Computed values

Task: estimate the r2SCAN on HSE06 geometries result for a vacancy of Ti in rutile TiO2 (P42/mnm) (charge -3, spin 1/2, about C1 symmetry, nucleus: Ti with 6 O at 1.75 to 2.14 Å, 1.98 Å from the atom with the most spin) (remark: this charge is never the stable one; in a test radical the isotropic part was over 25% off the all-electron value).
Answer: isotropic HFCC of titanium-47 6.40 MHz and dipolar hyperfine constant T for ⁴⁷Ti (A∥ = a_iso + 2T) 0.26 MHz